Simulation summary

## HfO4Zr [Pc], strontium replacing hafnium complexed with an oxygen vacancy, polar orthorhombic phase, Hf and Zr in alternate (001) planes, charge +1, spin 1/2, on the O site with 2 Hf and 1 Zr at a mean 2.11 Å, about C1 symmetry, nucleus: Sr with 7 O at 2.30 to 2.72 Å, part of the defect, 2.65 Å from the atom with the most spin
r²SCAN on HSE06 geometries results
remark: this charge is never the stable one; the isotropic part lacks core polarization
⁸⁷Sr Fermi contact constant a: -3.60 MHz
dipolar hyperfine coupling constant T of ⁸⁷Sr (A∥ = a_iso + 2T): -1.73 MHz